First-principles data

Formula & Symmetry & System & Method & Softest optical mode frequency at q = 0 (negative if unstable) [1/cm] \\
\hline
CdMg$_{2}$N$_{2}$ & I4/mmm & - & r2SCAN & 117.3 \\
B8 AlAs & - & biaxial ε$_{∥}$ = +2.4%, (0001) plane & PBEsol & 158.7 \\
SrPb3O4 & I4mm & - & MACE-MPA-0 (machine-learned potential) & 45.95 \\
alpha-MgCl2 & R-3m & +3.6% shear strain between [1-100] and [11-20] & r2SCAN+D3(BJ) & 158.0 \\